MS-B86bl run on La2O (P4/mmm), neutral H interstitial, 24-atom cell finished: DOS near E_F (about ±0.4 eV) = 0.837 states/eV per atom
DFT (PBEsol) run on Ba2Cu2Cd2S5 (100) surface (C2/m, #12), 13.2 Å film finished: surface energy γ = 0.49 J/m^2
DFT-LDA run on SrFe2PAs (I4mm, #107), Pb dopant on an As site, 1 in 5 (remark: doubtful: it includes the strain energy of another functional's geometry) finished: substitution energy E_sub = 2.41 eV
DFT (PBEsol) run on TiMnCu4In2 (P4/mmm), Zr substituting for Ti, 1 in 4 finished: lattice parameter a = 4.371 Å, length of lattice vector c = 6.123 Å, average bond length at the dopant site (8 nearest neighbors) = 2.731 Å, relative change in mean atomic volume = 1.337 %
HSE06 hybrid DFT run on AgFeI4 (I-4, #82), neutral vacant Ag site, 30-atom cell, from the pure elements (remark: not the ground state; doubtful: it includes the strain energy of another functional's geometry) finished: formation energy = 1.54 eV
r2SCAN meta-GGA run on ZrVB4 (P6/mmm), Nb substituting for Zr, 1 in 4 finished: DOS near E_F (about ±0.4 eV) = 0.353 states/eV per atom
SevenNet-0 (machine-learned potential) run on LaPt4Ga6 (P-6m2) finished: formation energy per atom = -0.80 eV atom⁻¹
rSCAN run on Ti3Fe3AsP2 (P-62m, #189) (remark: doubtful: it includes the strain energy of another functional's geometry) finished: formation energy per atom = -0.84 eV atom⁻¹